Calculated properties

With RPBE + transition-state theory with r²SCAN vibrations, we obtain for Ru2Si (Pnma) (0.2 at.% excess Si) (remark: the same calculation in r2SCAN missed its lab check on diffusion in compounds; a lower path may exist) a Arrhenius activation energy at 300 °C of the net-transport (not tracer) diffusivity of Si (along a) of 2.18 eV, a log10 of the net-transport (not tracer) diffusivity of Si in cm²/s at 100 °C (along a) of -34.4, a log10 of the net-transport (not tracer) diffusivity of Si in cm²/s at 300 °C (along a) of -24.1 and a log10 of the net-transport (not tracer) diffusivity of Si in cm²/s at 400 °C (along a) of -21.2.